First-principles data

1. HfSe2Te2Zr [P-3m1]: rev-vdW-DF2 heat of formation -1.1 eV per atom
2. InGa3As4 [Cm], Cm order with 46% unlike pairs: SevenNet-0+D3(BJ) (machine-learned potential) heat of formation -0.3 eV per atom
3. CuZnO2 [P-6m2]: r²SCAN (remark: doubtful: it includes the strain energy of another functional's geometry) heat of formation -1.1 eV per atom
4. BrClLi6O2 [P4/mmm]: r²SCAN (remark: doubtful: it includes the strain energy of another functional's geometry) heat of formation -2.0 eV per atom
5. ISe8V2 [I422]: PET-MAD-S 1.6 (machine-learned potential) heat of formation -0.5 eV per atom
6. ordered Sn0.75Si0.25Se2 [Pmmm]: r²SCAN (remark: doubtful: it includes the strain energy of another functional's geometry) heat of formation -0.1 eV per atom
7. bixbyite In2O3 [Ia-3]: GGA-PBE heat of formation -1.6 eV per atom; vs observed: formation enthalpy = -930.9 kJ/mol (298 K)
8. NbP3Ta2 [P-62m]: RPBE (remark: doubtful: it includes the strain energy of another functional's geometry) heat of formation -0.9 eV per atom
9. In4Ga2PAs5 [C2]: r²SCAN+D3(BJ) (remark: doubtful: it includes the strain energy of another functional's geometry) heat of formation -0.4 eV per atom
10. Ge2SbTa [P3m1]: r²SCAN+rVV10 (remark: doubtful: it includes the strain energy of another functional's geometry) heat of formation 0.4 eV per atom
11. MoTaV [P3m1]: MACE-MPA-0 (machine-learned potential) heat of formation -0.1 eV per atom
12. O6Pb2SnTi [P4/mmm]: GGA-PBEsol heat of formation -1.9 eV per atom